DFT results

LaAuZn2Ge [Fmm2, #42] by AM05 → density of electronic states g(E) within roughly 0.4 eV on either side of the Fermi level 0.387 states/eV per atom